Simulation summary

| compound | space group | functional | result |
|---|---|---|---|
| alpha-CuInSe2 | - | G₀W₀@r2SCAN | excited-electron lifetime at 2 eV from one-shot GW 14.5 fs; electron IMFP at 2 eV (G0W0) 5.1 nm; electron IMFP at 5 eV (G0W0) 2.1 nm; G0W0 hole lifetime at 2 eV 7.0 fs; G0W0 hole inelastic mean free path at 2 eV 0.44 nm |
| Fe5Mn2 | P-1, triclinic | r2SCAN | average volume per atom 12.4 A^3/atom |
| La2Si2Sm | P4/mbm, tetragonal | r2SCAN+rVV10 | average volume per atom 27.2 A^3/atom |
| Cd2S3Zn | Imm2, orthorhombic | TASK | calculated direct–fundamental bandgap difference (TASK) 0.00 eV |